Formula & System & Functional & Remark & Result \\
\hline
cubic diamond (carbon) & sulfur on a lattice site, charge 0, atom: C with 3 C at 1.51 to 1.55 Å and 1 S at 1.74 Å, 1.7 Å from the defect & HSE06 ΔSCF on r2SCAN geometries & such values missed their lab check & C 1s binding energy shift with respect to the pristine bulk 0.32 eV \\
gas-phase reaction AsMe2(NHtBu) → AsMe2 + NHtBu & - & CCSD(T)//PBE0-D3(BJ) & not checked against measurements & bond dissociation enthalpy (BDE) at 298 K 268.4 kJ/mol \\
amorphous Ga-Zn oxide (Ga:Zn = 1:5) & Zn atom (bonded to 4 O at 1.94 to 2.07 Å), defect-free, quenched sample 1 & HSE06 on r2SCAN geometries & such values missed their lab check; a learned potential made the glass & ⁶⁷Zn NMR quadrupolar coupling parameter C_Q -17.3 MHz \\
bare, unpassivated (100) MgO & N atom (bonded to 2 C and Ti, and to Mg of the surface; N-C 1.46 Å, N-Ti 1.96 Å, N-surface Mg 2.36 Å) of intact adsorbed Ti(NMe2)4, coverage 0.71 × 10¹⁴ cm⁻² & PBEsol ΔSCF on r2SCAN+rVV10 geometries & its lab check passed, but had no case like this & BE(N 1s) relative to E$_{vac}$ of the surface prior to adsorption (single-line experimental calibration) 402.95 eV \\
TiNI$_{2}$ + H → TiNI + HI reaction with all species adsorbed on N/Ti-terminated TiN(100) & - & harmonic transition-state theory on optB88-vdW//rev-vdW-DF2 & the same calculation in rev-vdW-DF2 missed its lab check on barriers; only an estimate, as no saddle converged & common logarithm of the rate constant of the forward reaction in s⁻¹ per site, at 200 °C and unit coverages -10.7; common logarithm of the rate constant of the forward reaction in s⁻¹ per site, at 300 °C and unit coverages -6.2; common logarithm of the rate constant of the forward reaction in s⁻¹ per site, at 400 °C and unit coverages -3.1 \\
oxygen vacancy near the a-Al$_{2}$O$_{3}$/a-InGa$_{3}$Zn$_{2}$O$_{8}$ interface & 0.3 Å into the amorphous InGa3Zn2O8 from interface 1, total charge 0, reaction: the O vacancy + H2 → 2 H on its cations & r2SCAN+rVV10 & one path at one site in one model; not checked against measurements & forward reaction barrier 1.40 eV \\
a-In$_{2}$O$_{3}$ & In atom (bonded to 5 O at 2.08 to 2.35 Å), defect-free, melt-quenched sample 3 & r2SCAN with semicore states & such values missed their lab check, which had only other elements; a learned potential made the glass & indium-115 quadrupolar coupling C_Q -218 MHz \\
amorphous 2:2:1 indium-gallium-zinc oxide & O atom (bonded to 2 In and 1 Ga at 1.82 to 2.29 Å), defect-free, melt-quenched sample 7 & r2SCAN with semicore states & such values missed their lab check; a learned potential made the glass & ¹⁷O quadrupolar coupling constant C_Q -3.92 MHz \\
a parallel bilayer of BN sliding from Ab Bc to Ab Ca stacking & under a vertical pressure of 0.5 GPa, sites lettered from the bottom, anions in capitals & LDA & not checked against measurements & 2D elastic tensor component C$_{11}$ of one layer 299.1 N/m; 2D elastic tensor component C$_{12}$ of one layer 70.7 N/m \\
bare amorphous HfO2 & etch step HF(g) → F (on 1 Hf) + H (on 1 O) (HF splitting its H-F bond, starting over Hf and O), 1.19 nm² cell & HSE06-D3(BJ)//r2SCAN+rVV10 & not checked against measurements; one patch of a glass that a learned potential made & pre-reaction adsorption energy, negative for a bound state -0.44 eV; energy change from the separated reactants to the product -2.36 eV \\
Zr adatom on the C49 ZrSi$_{2}$(021) slab terminated by a layer of Si atoms & ideal bulk termination & r2SCAN + transition-state theory with r2SCAN vibrations & this method missed its lab check on pure metals' adatoms; a lower form of the defect may exist; uses lower magnetic states in which it wasn't relaxed; another, rearranged cut of this plane is lower; this ideal face wouldn't be stable in equilibrium & log10 D of the defect itself, not weighted by its concentration, in cm²/s at 300 °C along [100] -13.8; log10 of the surface-layer thickness–diffusivity product for mass transport (δD, cm^3 s^-1), 100 °C, along [100], at exact stoichiometry -54.7; log10 of the surface-layer thickness–diffusivity product for mass transport (δD, cm^3 s^-1), 300 °C, along [100], at exact stoichiometry -38.8; log10 of the surface-layer thickness–diffusivity product for mass transport (δD, cm^3 s^-1), 400 °C, along [100], at exact stoichiometry -34.4 \\
single Cd atom on freestanding pristine monolayer 1T-PtSe$_{2}$ & - & RPBE on r2SCAN+rVV10 geometries & the same calculation in r2SCAN+rVV10 missed its lab check; may not be converged & adsorption energy at the most stable site, relative to the isolated atom (positive = bound) -0.40 eV; transition-state energy relative to the isolated atom, for passage through the sheet 2.31 eV \\
the reaction SiH2I2* → SiHI2* + H* on Ni/Si-terminated NiSi(111) precovered with 2.6 Si per nm² & 1.16 nm² cell & harmonic transition-state theory on RPBE//rev-vdW-DF2 & DFT didn't follow the whole path; the reactant is unbound in this method, so this means little & log10 of the forward rate coefficient in s⁻¹ at 200 °C 7.0; log10 of the forward rate coefficient in s⁻¹ at 300 °C 7.8; log10 of the forward rate coefficient in s⁻¹ at 400 °C 8.4 \\
gaseous SiF4(OH2) & - & PBE0-D3(BJ) & - & permanent electric dipole moment 2.55 D; energy of the highest-lying occupied molecular orbital -9.69 eV; calculated HOMO–LUMO gap 9.03 eV; E$_{ZPE}$ 94.8 kJ/mol; standard entropy S° at 298 K 381 J/(mol K); harmonic wavenumber of the most intense infrared absorption 982 cm⁻¹ \\
rutile TiO$_{2}$ with 1 Ti replaced by Al and 1 interstitial hydrogen in a supercell of 8 formula units & (101) film with in-plane lattice fixed to MoO$_{2}$, most favorable arrangement found, P1 symmetry, in the ideal rutile frame, one domain, fixed-cell response at 0 K & PBEsol & the same calculation in r2SCAN+rVV10 missed its lab check; for one orientation of the dopants; the cell is polar, so this may be a frozen ferroelectric's response; undoped rutile TiO2 comes out much too soft & min. principal dielectric constant (static) 33.9; principal static dielectric constant ε$_{2}$ (ε$_{1}$ ≤ ε$_{2}$ ≤ ε$_{3}$) 72.5; maximum principal static relative permittivity 117 \\
missing O atom near the interface of an Al$_{2}$O$_{3}$ film on Si(001) & defect 4.3 Å deep in amorphous Al$_{2}$O$_{3}$ from its interface (no. 1) with the top surface of (001)-oriented Si, at a site bound to 3 Al & HISS & one site in one model; shallow levels aren't counted; includes a wider rearrangement of the stack; a lower structure may be missing & q for all E$_{F}$ within the Si band gap 2 e \\